Calculated properties

According to r2SCAN+rVV10, S0.38Ge0.32Te0.18Se0.12 glass (remark: a learned potential made the glass; this method failed its lab check; its conductivities tend to be low) has a k_AF (T = 300 K) of 0.150 W/(m·K) and a thermal diffusivity α at 300 K of 0.119 mm²/s.
At the r2SCAN+rVV10 level, silicon magnesium oxynitride glass (Mg/(Si+Mg) = 0.46, N/(N+O) = 0.38) (remark: a learned potential made the glass) shows a mean Born charge of Mg of 2.05 e, a mean Born charge of N of -2.21 e, a mean Born charge of O of -1.88 e and a mean Born charge of Si of 3.06 e.